Formula  Case  Theory  Remark  Minimum segregation energy over all sites, relative to the most stable bulk W site (negative if bound) [eV]
Al at the Σ3 (111)[1-10] symmetric tilt grain boundary in bcc W  1.44 solutes per nm² of boundary  r2SCAN  this method missed its lab check  -0.44